Computed values

formula	space group	case	functional	semilocal EA [eV]	semi-local DFT ionization potential (IP) [eV]
GeSi₂O₆(001) surface	C2, monoclinic	-	r2SCAN+rVV10	3.35	8.86
WBS4	P1	(001) surface	r2SCAN+rVV10	3.93	5.32